DFT results

Calculations on an isolated neutral Nb–Xe atom pair (for the lowest-energy unrestricted determinant found) with scalar-relativistic ωB97M-V (remark: unlike r2SCAN's) yield a net number of unpaired electrons at 0.6 Å of 1, a net number of unpaired electrons at 1.2 Å of 3, a net number of unpaired electrons at 1.3 Å of 1, a net number of unpaired electrons at 1.4 Å of 1, a net number of unpaired electrons at 1.5 Å of 3 and a net number of unpaired electrons at 1.6 Å of 3.
With scalar-relativistic PBE0, we obtain for an isolated neutral Kr–Os atom pair (for the lowest-energy unrestricted determinant found) (remark: unlike r2SCAN's) a net number of unpaired electrons at 0.35 Å of 0.00.
Calculations on an isolated pair of neutral Co and Kr atoms (lowest electronic state found, spin-unrestricted) with scalar-relativistic r2SCAN yield a net number of unpaired electrons at 0.6 Å of 1, a net number of unpaired electrons at 0.7 Å of 1, a net number of unpaired electrons at 0.8 Å of 1, a net number of unpaired electrons at 0.9 Å of 1, a net number of unpaired electrons at 1 Å of 1 and a net number of unpaired electrons at 1.1 Å of 1.
With scalar-relativistic r2SCAN, we obtain for an isolated neutral Cu–Rb atom pair (for the lowest-energy unrestricted determinant found) a net number of unpaired electrons at 2 Å of 0.00, a net number of unpaired electrons at 2.2 Å of 0.00 and a net number of unpaired electrons at 2.4 Å of 0.00.